Simulation summary

[r2SCAN with HSE06 band edges] Li/GaP(110) (remark: this method failed a lab check: a barrier's change between two contacts on one III–V crystal; this method failed a lab check: a barrier's change between two nitrides or other such compounds on Si or Ge): n-type Schottky barrier = 0.241 eV, p-type Schottky barrier = 1.99 eV
[r2SCAN+rVV10 with HSE06 band edges] Cmcm BaZnOS(010) covered by F4̄3m ZnS(110): valence band discontinuity ΔEv (positive if higher in ZnS) = 0.194 eV, conduction band discontinuity ΔEc (positive if higher in ZnS) = 0.220 eV
[r2SCAN+rVV10 with HSE06 band edges] Imma SiB₃(110) covered by Pm3̄m KZnF₃(110): valence band discontinuity ΔEv (positive if higher in KZnF₃) = -4.28 eV, conduction band discontinuity ΔEc (positive if higher in KZnF₃) = -0.0875 eV
[r2SCAN+rVV10] F4̄3m BAs(111)B covered by P6₃/mmc BN(0001): closest atomic contact across the interface = 3.52 Å
[PBEsol] Hf₃Nb₂Al₃N (space group P6₃/mcm): density = 9.22 g/cm^3, energy relative to the most stable decomposition products = 6 meV/atom, density of states at the Fermi energy = 0.67 per eV per atom
[r2SCAN+rVV10 with HSE06 band edges] P31c Ge₃N₄(101̄0) covered by Fm3̄m NaBr(110): valence band discontinuity ΔEv (positive if higher in NaBr) = -0.727 eV, conduction band discontinuity ΔEc (positive if higher in NaBr) = 0.788 eV
[r2SCAN+rVV10] R3m InSe(0001) covered by Fm3̄m MgO(100): work of separation = 0.296 J m-2, closest atomic contact across the interface = 3.22 Å, interface dipole = -0.257 eV
[r2SCAN+rVV10] P4/nmm LaOF(101) covered by Pnma NiGe(101) (remark: this method failed a lab check: work of separation): work of separation = 1.02 J m-2